Computed values

Within hybrid DFT (HSE06), a (100)-oriented surface of La2TaN3O (Immm) (5.9 Å slab) is found to have a mean nearest-neighbor separation of 2.131 Å, a slab thickness d between the centres of the outermost atoms of 4.335 Å and a minimum interatomic distance of 1.947 Å.
CaY2O4 (Fd-3m) was studied in hybrid DFT (HSE06), where its polycrystalline longitudinal sound velocity equals 6.677 km s⁻¹, its S-wave velocity of the polycrystalline material equals 3.488 km s⁻¹ and its Debye temperature from elastic constants equals 463.6 K.
Within DFT (PBEsol), lead incorporated on the scandium sublattice (Pb_Sc) in thortveitite (scandium disilicate) (C2/m) (1 out of 6) is found to have a substitutional energy of 7.28 eV.
Within DFT (r2SCAN), a neutral gallium-site vacancy (V_Ga) (site 3 of 3) in Ga3Al3NAs5 (Pm) (24-atom supercell, referenced to the pure elements) is found to have a ΔE_f of 3.61 eV.
Within N12-SX, a (100) film of RbMgAgTe2 (about 9 Å thick, with S for the outermost Te) is found to have an EA of 2.16 eV.
A neutral nickel-on-ruthenium antisite (Ni_Ru) in RuNiCu2Al4 (Amm2) (32-atom supercell, referenced to the pure elements) was studied in AM05 (remark: doubtful: it includes the strain energy of another functional's geometry), where its ΔE_f equals 0.27 eV.
Within rev-vdW-DF2, ScSCl (Pmmn) (remark: doubtful) is found to have a m_h* (harmonic average over directions) of 0.617 m_e.
The (010) surface of GaNbO4 (P2/c) (11.1 Å film) was studied in r2SCAN+D3(BJ)-ATM, where its EA equals 4.54 eV.
Within HLE16, Cd2HgZnS4 (Pm) is found to have a calculated width of the largest electronic gap close to E_F of 2.086 eV and a calculated E_gap (HOMO-LUMO) of 2.086 eV.
Palladium incorporated on the calcium sublattice (Pd_Ca) in scheelite-type calcium molybdate (I4_1/a) (1 out of 4) was studied in BLYP (remark: doubtful: it includes the strain energy of another functional's geometry), where its substitutional energy equals 8.40 eV.
Within hybrid DFT (HSE06), a (010)-oriented surface of TiAl5 (C2/m) (12.8 Å slab) (remark: doubtful: it includes the strain energy of another functional's geometry) is found to have a surface energy per unit area of 0.84 J m-2.
Within DFT (PBEsol), Hf3NbC2Si2 (P3m1) is found to have a formation energy from the elements of -0.80 eV atom⁻¹.
Within hybrid DFT (HSE06), cobalt incorporated on the aluminum sublattice (Co_Al) in gamma-titanium aluminide (P4/mmm) (1 out of 16) (remark: doubtful: the cells may be in different spin or electronic states, so their differences needn't come from the stated change) is found to have a substitutional energy of -0.30 eV.
A (001)-oriented surface of monazite-type strontium selenate (6.9 Å slab) was studied in DFT (r2SCAN), where its EA equals 3.26 eV.
Within hybrid DFT (HSE06), a (010)-oriented surface of Cs3IrF6 (C2/m) (12.8 Å slab) is found to have an ionization energy of 4.68 eV.
The (010) surface of Au2Ag6Sb (Immm) (13.0 Å film) was studied in HISS (remark: doubtful: it includes the strain energy of another functional's geometry), where its surface energy per unit area equals 0.87 J m-2.
Within DFT (r2SCAN), BaCu2GaS4 (I-42m) is found to have a density of states N(E) averaged over approximately E_F ± 0.4 eV of 0.415 states/eV per atom.
A (110)-oriented surface of InGaAsSb (P222_1) (4.3 Å slab) was studied in HSE12+SOC, where its ionization energy equals 5.50 eV.
LaBiAl2O6 (Imm2) was studied in WC, where its formation energy from the elements equals -2.77 eV atom⁻¹.
Within hybrid DFT (HSE06), a neutral Zr vacancy in Zr3Ni4Si2 (P31m) (27-atom cell) is found to have a density of states N(E) averaged over approximately E_F ± 0.4 eV of 0.528 states/eV per atom.
Within DFT (LDA), a (001)-oriented surface of scandium(III) telluride (Fddd) (18.2 Å slab) is found to have an ionization energy of 5.06 eV.
Within r2SCAN+SOC, a (11-20)-oriented surface of Y3AuZn2 (P-3m1) (5.0 Å slab) (remark: doubtful: it includes the strain energy of another functional's geometry) is found to have a surface energy per unit area of 1.14 J m-2.
A neutral scandium-site vacancy (V_Sc) (next to 2 As and 3 S) in Sc8As4S3 (C2/m) (30-atom supercell, referenced to the pure elements) was studied in hybrid DFT (HSE06) (remark: doubtful: it includes the strain energy of another functional's geometry), where its ΔE_f equals 2.00 eV.
Within r2SCAN+SOC, TiTaMo2 (P4mm) is found to have a density of states N(E) averaged over approximately E_F ± 0.2 eV of 1.013 states/eV per atom and a Fermi velocity averaged over the Fermi surface of 4.273 10⁵ m/s.